InSiSe3(20-1) surface (No. 12), terminated by Se over Se and In / r2SCAN+rVV10 / calculated gap at face 0.92 eV
KNaTeO3·3H2O(10-10) surface (No. 159), terminated by a half-occupied layer of Te2O2 over H / r2SCAN / calculated gap at face 4.57 eV